First-principles data

Q: What does SG4 give for BaScAgTeSe2 [Cmc21]?
A: The energy of mixing from BaScAgSe3 and BaScAgTe3 in the Cmcm structure is 5.489 meV/atom.